(301)-oriented Au₈Sc surface [I4/mmm] / r2SCAN / γ_surf 0.89 J/m²
GaZnMn [P6₃/mmc] / r2SCAN / volume 14.6 Å^3/atom
Ca2Pd3Cu [R-3m], (10-17) surface / r2SCAN / work function 3.18 eV
(131)-oriented Ir₅Co surface [Cmmm] / r2SCAN / work function 5.37 eV
V₂HfO₆ [Pbcn] / HSE06 (remark: the magnetic order is undecided) / net magnetic moment μ 0.22 μ_B/atom
In₂RhNd [Cmcm] / PBEsol / formation energy from the elements -0.63 eV per atom
Mo2CoB2 [Immm], (011) surface, no spin / r2SCAN / γ_surf 3.77 J/m²
Mn5C2 [C2/c] / PBEsol+DMFT at 600 K with a fixed double counting / magnetic-ion contribution to the states at the poorer edge of the DMFT gap (0 if there is no gap or a wide band sets it) 0.00 %
V₂Sc₂C₃ [P4/mmm] / r2SCAN / formation energy from the elements -0.35 eV per atom
Ti₄Fe₃CaO₁₂ [Im-3] / r²SCAN+U / shear modulus 113 GPa / modulus of elasticity in tension 288 GPa
Mn5Ga2Al [I4/mmm] / r2SCAN / mass per unit volume 6.52 g/cm^3 / energy above the lowest-energy combination of other phases 29 meV per atom / E_coh 3.38 eV per atom / total density of states (TDOS) at E_F 0.49 per eV per atom
In₄CdSb₄S [R3m] / r²SCAN+rVV10 / net magnetic moment μ 0.00 μ_B/atom